Simulation summary

compound & symmetry & method & average bond length from Si to its 6 closest atoms [Å] \\
\hline
Pb3SiO8 & Immm & r2SCAN meta-GGA & 1.849 \\